DFT results

We ran DFT-PBEsol on Ti2Fe (I4/mmm) (+0.5% biaxial strain in the (110) plane) and found that its density of states within about 0.2 eV of the Fermi level is 1.188 states/eV per atom, its mean Fermi velocity is 2.471 10⁵ m/s, its energy relative to the unstrained cell is 0.209 meV/atom and its mean in-plane stress, positive in tension is 1.103 GPa.
When tetragonal BaZnIn6 (No. 123) is calculated with DFT (LDA), the density of states within about 0.2 eV of the Fermi level is 0.315 states/eV per atom.
When monoclinic Zr2Ti2B3 (No. 12) is calculated with DFT-PBEsol, the density of states within about 0.2 eV of the Fermi level is 0.829 states/eV per atom.
When rhombohedral Co4NiCu3 (No. 166) is calculated with DFT-r2SCAN, the density of states within about 0.2 eV of the Fermi level is 0.812 states/eV per atom, the spin polarisation near the Fermi level is -64.34 % and the largest spin moment on one atom is 1.865 μB.
We ran MS2 on monoclinic In3BN2As2 (No. 8) and found that its density of states within about 0.2 eV of the Fermi level is 0.076 states/eV per atom.
We ran vdW-DF-C09 on tetragonal Rh3IrAl4 (No. 123) (at a pressure of 10 GPa) and found that its density of states within about 0.2 eV of the Fermi level is 0.275 states/eV per atom.
We ran DFT-r2SCAN on SnPdTe3Se (P3m1) and found that its density of states within about 0.2 eV of the Fermi level is 0.384 states/eV per atom.
When tetragonal Pb2ZnSnTe4 (No. 123) (at a pressure of 0.5 GPa) is calculated with DFT-r2SCAN, the density of states within about 0.2 eV of the Fermi level is 0.142 states/eV per atom.